Simulation summary

At the ωB97M-V/SMD//B3LYP-D4 level, the aqueous cleavage of the Si-O bond of Si(OH)2-O in the ring Si(OH)2O(Si(OH)2O)3 (a cluster model of SiO2) by acid hydrolysis with H3O⁺ (extra explicit waters: 3, etchant: 1 M, mechanism: associative) (remark: this method missed its lab check; probably too high, as the hydronium must stay beside the bond) shows a largest free energy barrier at 25 °C measured from the reactants or any preceding minimum of 83.0 kJ/mol, a log₁₀(k_TST/s⁻¹) per bond (25 °C, [etchant] = 1 M) of -1.7 and a log10 of the bimolecular Eyring rate constant per bond (L mol⁻¹ s⁻¹, 25 °C, dilute limit) of -1.7. According to RPBE//r2SCAN+rVV10, the reaction 1/2 H2(g) → H(surface) on Pd(111) + 22.9 H/nm² (adsorbed on the bare surface) (surface unit cell of 0.79 nm²) (remark: r2SCAN+rVV10 missed its lab check; its electronic state is in doubt; r2SCAN+rVV10's magnetism here may be an artefact) has a mean energy change of the reaction on going from zero to this coverage of -0.18 eV and an average ΔE of reaction over the coverage range from 15.3 per nm² to the present coverage of 0.06 eV. At the LAK on r2SCAN geometries level, an In atom (with a share of the trapped electrons; neighbours O at 2.11, 2.14, 2.16 and 2.19 Å; nearest metal In at 2.85 Å; 4.11 Å from the defect) at interstitial H (charge -1; as a hydroxyl; nearest metals Ga at 2.2 Å, In at 2.6 Å, In at 2.6 Å, Zn at 2.9 Å and In at 3.4 Å) in a-InGaZnO4 obtained at a quenching rate of 270 K ps⁻¹ (remark: such values missed their lab check, which had only other elements; a learned potential made the glass; it may ionize in a larger cell; metals trap two of the electrons, and in HSE06 such forms are almost never as stable as charge +1) shows a nuclear quadrupole interaction constant C_Q(¹¹⁵In) of 176 MHz and an asymmetry parameter of the nuclear quadrupole interaction of 0.31. According to r2SCAN+rVV10//rev-vdW-DF2, the molybdenum (321) surface with adsorbed CH3 (1.11 nm² surface supercell) has an average adsorption energy per adsorbate at a coverage of 0.9 nm⁻² (negative if bound) of -2.82 eV, an average adsorption energy per adsorbate at a coverage of 3.6 nm⁻² (negative if bound) of -2.73 eV, an average adsorption energy per adsorbate at a coverage of 5.4 nm⁻² (negative if bound) of -2.60 eV, an average adsorption energy per adsorbate at a coverage of 7.2 nm⁻² (negative if bound) of -2.57 eV, an average adsorption energy per adsorbate at a coverage of 9.0 nm⁻² (negative if bound) of -2.39 eV and an average adsorption energy per adsorbate at a coverage of 9.9 nm⁻² (negative if bound) of -2.26 eV. At the r2SCAN + defect scattering theory level, Ca on a lattice site (Ca_Rh) in Rh (rhodium) [Fm-3m] shows a residual resistivity per atomic percent in the dilute limit of 3.19 μΩ cm per at.%. According to harmonic transition-state theory on optB88-vdW//rev-vdW-DF2, Rh(CH2CCH2)(CO)2* → Rh(CO)2* + CH2CCH2* over the Si-terminated (011) facet of RhSi (MnP-type structure, b < a < c) (remark: the same calculation in rev-vdW-DF2 missed its lab check on barriers) has a log10(kf/s⁻¹) at 200 °C of 3.9, a log10(kf/s⁻¹) at 300 °C of 5.6, a log10(kf/s⁻¹) at 400 °C of 6.8 and a common logarithm of the rate constant of the back reaction in s⁻¹ per site, at 300 °C and unit coverages of 4.6. At the r2SCAN with HSE06 band edges + a polaron self-interaction correction level, an interstitial Ti atom (Ti_i) in bixbyite indium oxide (remark: a lower state may be missing; an unsure finite-size correction; such peaks were too low in GaN) shows an emission peak energy for radiative hole capture in charge state +3 of 0.75 eV. At the HSE06 on r2SCAN geometries level, a Zn atom (neighbours O at 1.91, 1.94, 1.96 and 2.37 Å; nearest metal Zn at 2.72 Å; 3.84 Å from the defect) at an O vacancy holding one H (charge 0; as H on metal; the missing O was bonded to 3 In and 1 Zn; nearest metals Zn at 1.9 Å, In at 2.5 Å, Zn at 2.6 Å, In at 2.6 Å and In at 2.8 Å) in amorphous In-Ga-Zn-O (In:Ga:Zn = 5:1:6) (remark: a learned potential made the glass; the structure isn't a minimum in HSE06; it may ionize in a larger cell; this form is never the stable one in HSE06) shows a s-orbital spin population in the atom's PAW sphere of 0.027 electrons, a p-projected spin density integrated over the atomic PAW sphere of 0.023 electrons and a d-orbital spin population in the atom's PAW sphere of 0.008 electrons.